When a neutral La vacancy in La2O2Se (C2/m) (under +1% of biaxial strain in the (10-10) plane, 30-atom cell, from the pure elements) is calculated with MACE-MPA-0+D3(BJ) (machine-learned potential), the formation energy is 9.12 eV. When a neutral vacant gold site (Va(Au)) in gold diantimonide (Pa-3, #205) (supercell of 24 atoms, under gold-rich conditions) is calculated with PBE (remark: doubtful), the formation energy is 1.34 eV. We ran AM05 on a neutral C interstitial in Co3NiSi8 (I4/mmm) (24-atom cell, from the pure elements) (remark: doubtful: it includes the strain energy of another functional's geometry) and found that its formation energy is 3.46 eV. When a neutral vacant tellurium site (Va(Te)) (site 2 of 3) in Hf3ZrSe5Te3 (Pm, #6) (24-atom cell, μ_i = μ_i(pure element)) is calculated with PBE+D3(BJ), the formation energy is 3.14 eV. When a neutral native silicon interstitial (Si(i)) in GeSiO4 (P21, #4) (24-atom cell, μ_i = μ_i(pure element)) is calculated with PBEsol, the formation energy is 0.74 eV. We ran SevenNet-0 (machine-learned potential) on a neutral O vacancy (site 3 of 6) in NbZr3O8 (Pmm2) (24-atom cell, from the pure elements) and found that its formation energy is 5.15 eV. We ran PET-OMat-S (machine-learned potential) on a neutral vacant iridium site (Va(Ir)) in rutile iridium dioxide (supercell of 24 atoms, under iridium-rich conditions) and found that its formation energy is 2.63 eV. When a neutral vacant silicon site (Va(Si)) (next to 2 Pd, 4 Pt and 2 Si) in Pt3PdGeSi3 (Pm, #6) (32-atom cell, μ_i = μ_i(pure element)) is calculated with PET-OMat-S (machine-learned potential), the formation energy is 1.22 eV. We ran PBEsol on a neutral vacant oxygen site (Va(O)) in AgAuO (Cmme, #67) (24-atom cell, μ_i = μ_i(pure element)) and found that its formation energy is 0.51 eV. We ran PET-OMat-S (machine-learned potential) on neutral hydrogen at an interstitial site (H(i)) in cubic trilithium antimonide (supercell of 32 atoms, under antimony-rich conditions) and found that its formation energy is 0.96 eV. We ran PBEsol on a neutral vacant tantalum site (Va(Ta)) (13-fold site) in Ta5As4 (I4/m, #87) (supercell of 27 atoms, under arsenic-rich conditions) and found that its formation energy is 1.97 eV. We ran PBEsol on a neutral silicon antisite on the titanium site (Si(Ti)) in C49-titanium disilicide (supercell of 30 atoms, under silicon-rich conditions) and found that its formation energy is 2.38 eV. We ran MACE-MPA-0 (machine-learned potential) on a neutral selenium antisite on the molybdenum site (Se(Mo)) in WMoSe3Te (P3m1, #156) (24-atom cell, μ_i = μ_i(pure element)) (remark: doubtful: it includes the strain energy of another functional's geometry) and found that its formation energy is 4.21 eV. When a neutral vacant silicon site (Va(Si)) (next to 1 Ge and 3 Sn) in Si4Ge3Sn (P3m1, #156) (32-atom cell, μ_i = μ_i(pure element)) is calculated with PET-OMat-S (machine-learned potential), the formation energy is 1.01 eV. We ran SCAN on a neutral vacant selenium site (Va(Se)) in 2H-tungsten(IV) selenide (24-atom supercell at +0.8% equibiaxial strain parallel to (0001), Se-rich growth conditions) (remark: doubtful: it includes the strain energy of another functional's geometry) and found that its formation energy is 3.13 eV. We ran PBEsol on neutral carbon at an interstitial site (C(i)) in ruthenium oxide (P42/mnm, #136) (supercell of 24 atoms, under ruthenium-rich conditions) and found that its formation energy is 3.32 eV. We ran PBEsol on a neutral vacant copper site (Va(Cu)) (site 1 of 2) in ScCu3In2O6 (C2/m, #12) (36-atom cell, μ_i = μ_i(pure element)) and found that its formation energy is 1.14 eV. We ran PBEsol on a neutral vacant nitrogen site (Va(N)) (site 1 of 6) in In2Ga3AlN6 (P3m1, #156) (48-atom cell, μ_i = μ_i(pure element)) and found that its formation energy is 2.57 eV. We ran r²SCAN+D3(BJ) on neutral hydrogen at an interstitial site (H(i)) in cadmium hafnate (Cm, #8) (30-atom cell, μ_i = μ_i(pure element)) (remark: doubtful: it includes the strain energy of another functional's geometry) and found that its formation energy is 1.48 eV. When a neutral vacant nitrogen site (Va(N)) (next to 6 Sc) in Sc3In2N5 (R-3m, #166) (30-atom cell, μ_i = μ_i(pure element)) is calculated with PET-OMat-S (machine-learned potential), the formation energy is 3.68 eV. When neutral oxygen at an interstitial site (O(i)) in cubic tantalum monocarbide (supercell of 32 atoms, under tantalum-rich conditions) is calculated with MACE-MPA-0 (machine-learned potential), the formation energy is 2.45 eV. We ran PW91 on a neutral Ti vacancy (site 2 of 2) in HfZrTi2O8 (I-4m2) (36-atom cell, from the pure elements) (remark: doubtful: it includes the strain energy of another functional's geometry) and found that its formation energy is 14.41 eV. When neutral oxygen at an interstitial site (O(i)) in LaGa2 (P6/mmm, #191) (supercell of 24 atoms, under gallium-rich conditions) is calculated with PBEsol, the formation energy is -3.83 eV. We ran PBEsol+D3(BJ) on a neutral vacant arsenic site (Va(As)) (site 2 of 2) in GaAlAs2 (C222, #21) (24-atom cell, μ_i = μ_i(pure element)) (remark: doubtful: it includes the strain energy of another functional's geometry) and found that its formation energy is 3.84 eV. We ran SevenNet-0 (machine-learned potential) on a neutral vacant zirconium site (Va(Zr)) (site 3 of 3) in HfZr3NbN5 (Cm, #8) (30-atom cell, μ_i = μ_i(pure element)) and found that its formation energy is 2.41 eV. We ran r²SCAN on a neutral O vacancy (site 5 of 10) in kyanite (Al2SiO5) (P-1) (32-atom cell, from the pure elements) (remark: doubtful) and found that its formation energy is 7.49 eV. We ran optB86b-vdW on neutral hydrogen at an interstitial site (H(i)) in hexagonal-diamond germanium (36-atom cell, μ_i = μ_i(pure element)) (remark: doubtful: it includes the strain energy of another functional's geometry) and found that its formation energy is 1.60 eV. When a neutral vacant silicon site (Va(Si)) in Zr3SiO8 (P-43m, #215) (48-atom cell, μ_i = μ_i(pure element)) is calculated with PBEsol, the formation energy is 14.54 eV. We ran PBEsol on a neutral boron antisite on the gallium site (B(Ga)) in GaBP2 (P3m1, #156) (36-atom cell, μ_i = μ_i(pure element)) and found that its formation energy is -0.38 eV. We ran RPBE on a neutral vacant gallium site (Va(Ga)) in a sheet of gallium germanium telluride (24-atom cell, μ_i = μ_i(pure element)) (remark: doubtful: it includes the strain energy of another functional's geometry) and found that its formation energy is 1.74 eV. When a neutral vacant aluminum site (Va(Al)) in beta1-Cu3Al (supercell of 32 atoms, under aluminum-rich conditions) is calculated with PBE, the formation energy is 1.79 eV. When a neutral N vacancy in Al6PN2As3 (P31m) (36-atom cell, from the pure elements) is calculated with r²SCAN, the formation energy is 4.01 eV.